Task: estimate the r2SCAN+rVV10 result for CaB$_2$C$_2$(103) surface (space group I4/mcm, No. 140).
Answer: surface energy 1.69 J/m2

Task: estimate the r2SCAN result for TaCo$_2$B$_2$ (space group C2/m, No. 12).
Answer: calculated band gap 0.00 eV

Task: estimate the r2SCAN result for K$_2$LiGaF$_6$(100) surface (space group Fm-3m, No. 225).
Answer: surface energy 0.53 J/m2

Task: estimate the r2SCAN result for Y2S3 (space group R-3c).
Answer: density 3.58 g/cm³, energy above competing phases 20 meV/atom and cohesive energy 5.81 eV/atom
Measurements on Y2S3 (P21/m) find a cohesive energy of 5.91 eV per atom (heats of formation). Measurements on Y2S3 (monoclinic, P21/m) find a density of 3.87 g/cm³ (theoretical density).

Task: estimate the HSE06 result for V6O11 (space group P-1).
Answer: calculated band gap 1.17 eV

Q: What does HSE06 give for Cr6O11 (space group P-1)?
A: The calculated band gap is 1.25 eV.

Q: What does AFQMC on the volume (with the RPA's size correction) give for Ga$_2$GeSe (space group I-42d, No. 122)?
A: The bulk modulus by AFQMC is 71.8 GPa, the volume by AFQMC is 23.46 Å³ per atom and the correction by AFQMC to the volume is -1.2 %.

Task: estimate the r2SCAN result for Fe$_6$Ga$_2$B (space group P-62m, No. 189).
Answer: largest atomic moment 2.70 μB, magnetisation 1.68 T, size of the spin polarisation at Fermi level 71 % and lead of parallel spins over the best other order 42 meV per magnetic atom